Crystal & Space group & Case & Functional & Remark & Result \\
\hline
aqueous cleavage of the Si-N bond of Si(SiH3)3-NHSiH3 (a cluster model of silicon-rich nitride) by water (helped by H3PO4) & - & 3 extra explicit H2O, [etchant] = 1 M, direct route, no adduct & LC-ωPBE-D3(BJ)/SMD//B3LYP-D4 & this method missed its lab check; the change with temperature is unreliable; ωB97M-V's Si-N barriers are far below those from measured etch rates & per-bond log10 TST rate (rate in s⁻¹) for 1 M etchant at T = 80 °C 5.8; per-bond log10 TST rate (rate in s⁻¹) for 1 M etchant at T = 160 °C 5.2 \\
4H-SiC & P6_3mc, No. 186 & Ta_C defect, 4H, C(k) site, charge state +2, 1 unpaired electron, off-center Ta, free-carrier scattering neglected, defect concentration 1×10²⁰ cm⁻³, directionally averaged & r2SCAN + T-matrix and Boltzmann transport & this method missed its lab check on dopants that give free carriers; leaves out scattering by the defect's spin or reorientation & LTC at 300 K with the defect modelled solely by its mass difference ΔM 134 W/m-K \\
monoclinic HfO2 & P2_1/c, No. 14 & La_Hf–Sn_Hf center, charge 0, spin 1/2, about C1 symmetry, nucleus: O with 3 Hf at 2.05 to 2.12 Å, 2.7 Å from the atom with the most spin & PBEsol on HSE06 geometries & - & isotropic ¹⁷O hyperfine constant A_iso -3.64 MHz; ¹⁷O dipolar hyperfine coupling T (A∥ = a_iso + 2T) -6.08 MHz; electric quadrupole interaction constant eQV_zz/h of O-17 0.57 MHz; N↑ − N↓ in the atom's Voronoi cell 0.037 electrons \\
a shorted capacitor of wurtzite Al0.67Sc0.33N (0001) on W(110) and under Al(111) & - & 8 cation planes thick, ordered alloy with zigzag chains of the rarer cation, bcc W and fcc Al strained to fit the film, abrupt single-domain model & RPBE on r2SCAN+rVV10 geometries & not checked against measurements; an electrode reconstructed; such voltages were far off in lab checks, mostly with the wrong sign & built-in voltage V_bi (top minus bottom electron barrier, D = 0) -0.12 V \\
bare (110) surface of RuO2 & - & ordered monolayer of the thiol C6H6S (R-SH → RS* + H*, R = phenyl, H* on a surface anion), coverage 2.55 molecules nm⁻², 1 per surface cell & rev-vdW-DF2 & this kind of calculation missed its lab check; r2SCAN+rVV10's magnetism here may be an artefact; such changes were mostly too negative; without spin, though the layer may be magnetic & work function difference (coated minus uncoated) -1.19 eV \\
F-terminated Si(100)-(2×1) (one F per dimer atom) & - & one impact of a neutral 50 eV Ar atom, θ = 0°, impact point 0.1 Å from the uppermost Si atom, impact parameter 0.59 Å to an F at +1.5 Å and 0.10 Å to an Si at 0 Å relative to the top, T_s = 0 K & PBEsol on r2SCAN geometries & not checked against measurements; one trajectory, not a mean & net impact-induced energy change after slab relaxation, counting departed species at rest and taking the unimpacted slab plus free projectile as zero 3.30 eV \\
a-In–Ga–Zn–O with cation ratio In:Ga:Zn = 1:3:2 & - & O atom (bonded to 2 In and 1 Ga; 3.83 Å from the defect) at interstitial H (charge +1; as a hydroxyl; nearest metals Ga at 2.4 Å, Zn at 2.6 Å, In at 3.0 Å, Ga at 3.1 Å and Zn at 3.3 Å) & r2SCAN & such values missed their lab check; a learned potential made the glass & ¹⁷O quadrupole coupling constant (C_Q) 5.61 MHz; asymmetry parameter η of the electric field gradient tensor 0.13 \\
reaction Si3H8* + Cl* → SiH3SiH2SiH2* + HCl* on Co/Si-terminated CoSi(100) precovered with 8.5 Cl per nm² & - & supercell area of 1.17 nm² & RPBE//rev-vdW-DF2 & not checked against measurements; the surface itself rearranges; it may split as it lands; the layer rearranges into a higher form than its reference, and a lower one may exist & reaction energy at infinite separation of the adsorbed species 0.59 eV \\
CH3CH(CH3)OH coadsorbed with EtCp on Ir(111) (EtCp preadsorbed at 1.9 nm⁻²) & - & supercell area of 1.61 nm² & rev-vdW-DF2 & this method missed its lab check on clean surfaces; the clean surface's cell may differ in width; it binds differently on the clean surface & ΔΔE_ads vs. clean surface (positive = weaker binding) 0.15 eV \\
reaction Si3H8* → SiH3SiH2SiH2* + H* on Si-terminated IrSi(011) (axes b < a < c) precovered with 2.5 CH2CHCH2 per nm² & - & supercell area of 1.57 nm² & harmonic transition-state theory on rev-vdW-DF2 & this method missed its lab check on clean surfaces' barriers; it may split as it lands; the saddle has no imaginary mode on a rigid slab; the layer rearranges into a higher form than its reference, and a lower one may exist; the saddle is mainly another motion than the bond's breaking & decadic logarithm of the forward rate coefficient in s⁻¹ at 200 °C 7.4; decadic logarithm of the forward rate coefficient in s⁻¹ at 300 °C 8.3; decadic logarithm of the forward rate coefficient in s⁻¹ at 400 °C 8.9 \\
Ge–Ge bond scission in GeH2(OH)-GeH3 (Ge cluster model) by aqueous OH⁻ in the presence of N(CH3)4⁺ & - & associative mechanism, 3 additional explicit waters, preformed etchant complex at 1 mol/L & ωB97M-V/SMD//B3LYP-D4 & this method missed its lab check; the change with temperature is unreliable; ωB97M-V's barriers for Ge and SiGe are far above those from measured etch rates & Gibbs free energy barrier at 80 °C (largest rise from the reactants or any preceding minimum) 79.4 kJ/mol; log10 of the Eyring rate constant per bond (s⁻¹) at 80 °C and 1 M preassociated etchant 1.1 \\
C & Fd-3m, No. 227 & substitutional Sn on the C site at the 90° Shockley partial dislocation, Burgers vector 1/6⟨112⟩, line along ⟨110⟩, glide plane (111), core structure: glide set, with the double-period reconstruction, one defect per 10.1 Å of line & r2SCAN & this method missed its lab check in Si; the core shifts or is rebuilt, so it depends on the defects' spacing & E_b to the dislocation (E_b > 0 attractive), E_F − E_VBM = 0.01 eV 5.06 eV; E_b to the dislocation (E_b > 0 attractive), E_F − E_VBM = 3.88 eV 6.26 eV \\
a-In–Ga–Zn–O with cation ratio In:Ga:Zn = 1:1:4 & - & O atom (bonded to 1 In and 3 Zn; 3.80 Å from the defect) at an O vacancy (charge 0; the missing O was bonded to 2 In and 2 Zn; nearest metals In at 1.5 Å, Zn at 1.8 Å, Zn at 2.2 Å, Ga at 3.0 Å and In at 3.1 Å) & HSE06 on r2SCAN geometries & such values missed their lab check; a learned potential made the glass & ¹⁷O quadrupole coupling constant (C_Q) 2.66 MHz \\
free-standing (100) slab of polar orthorhombic (Pca21) HfO2 with 6 cation layers & - & clean 1×2 slab, polar direction c, 1 V_O and 2 substitutional In on Hf sites per 51 Å² cell, dopants in cation layer 1 (surface) & r2SCAN+rVV10 & not checked against measurements; the doped film is only metastable & solution energy per In, taking up bixbyite In2O3 and giving off monoclinic HfO2 0.173 eV per In; dopant-induced shift in the vacuum-level step ΔE_vac (dopant side minus far side) -0.15 eV \\
melt-quenched Ta2N film of about 10 Å thickness between two fcc Rh(111) crystals & - & lowest-energy of 3 small samples, listed bottom to top, close-packed rows parallel, both leads aligned & RPBE & the same calculation in r2SCAN missed its lab check; a learned potential made the glass; the film has at least partly crystallized & rigid W_sep at the weakest rigid cut 2.72 J/m^2; relaxed W_sep, weakest rigid-cut plane 2.47 J/m^2; rigid W_sep of the interface between lower Rh and Ta2N 5.42 J/m^2; rigid W_sep at the Ta2N/upper Rh interface 5.61 J/m^2 \\
Cu2Al3 & P-3m1, No. 164 & N at a vacancy of Cu near Cu on Al's site, replacing one 1a Al atom & RPBE + defect scattering theory & not checked against measurements; may depend on the cell's size & direction-averaged residual resistivity per atomic percent in the dilute limit 29.6 μΩ cm per at.% \\